Simulation summary

Compound; Space group; System; Theory; Remark; Result
La₂YAlN; P4/mmm, no. 123; -; PBEsol; -; "transverse speed of sound in a polycrystal 2.972 km/s; elastic Debye temperature 339.5 K"
Ga₆Si₅; R3̄c, no. 167; using the Al₆Si₅ cell parameters; PET-MAD-S 1.6 (machine-learned potential); -; lowest optical phonon at the zone centre (negative if imaginary) 60.70 cm⁻¹
Hf₂S; P6₃/mmc, no. 194; (101̄0) biaxial strain, ε = -2.4%; HSE12s+SOC; -; calculated band gap 0.0 eV
LiNaMoO₄; I4̄, no. 82; -; LDA; doubtful: it includes the strain energy of another functional's geometry; formation energy -2.3 eV per atom
LuNbO₄; C2/m, no. 12; -; PBEsol; -; volume 15 Å³ per atom
Zn5S4Se; Cm; -; HSE06; -; mean electron effective mass 0.18 electron masses
ScAu₂Ga; Fm3̄m, no. 225; -; HSE06; doubtful: it includes the strain energy of another functional's geometry; formation energy -0.7 eV per atom
AlNbO₄; I4̄m2, no. 119; initial space group Imm2; PBEsol; without LO-TO splitting; highest zone-center phonon frequency 695 cm⁻¹
Sc3GeO; Pm-3m; on the lattice of Sc3SnO; LDA; -; density of states within about 0.2 eV of the Fermi level 0.947 states/eV per atom
CsSrAs; P4/nmm; -; PBEsol; -; bulk modulus 19 GPa
MnRh₄; I4/m, no. 87; -; r²SCAN; not the ground state; "density of states within about 0.2 eV of the Fermi level 0.991 states/eV per atom; spin polarisation near the Fermi level 24.79 %; largest spin moment on one atom 3.872 μB"
SrPdAg₄; P6̄m2, no. 187; using the SrPdCu₄ cell parameters; PBEsol; -; calculated band gap 0.0 eV
K₂CaH₃F; Immm, no. 71; -; PBEsol; -; "transverse speed of sound in a polycrystal 3.072 km/s; elastic Debye temperature 379.8 K"
Al₂BAs₃; I4̄m2, no. 119; +1.5% (001) biaxial strain, out-of-plane dimension fixed; LDA; -; calculated band gap 0.9 eV
MgZrIrIn; F4̄3m, no. 216; uniaxial [110] strain of -3%; LDA; -; "energy relative to the unstrained cell 6.280 meV/atom; uniaxial stress, positive in tension -3.813 GPa"
Mg₃PBr₃; Pm3̄m, no. 221; -; PBEsol; -; mean electron effective mass 0.29 electron masses